First-principles data

Q: What does MACE-MPA-0 (machine-learned potential) give for the (010) surface of Cs3NaTe4 (space group Immm) (9.7 Å film)?
A: The surface energy σ is 0.26 J/m².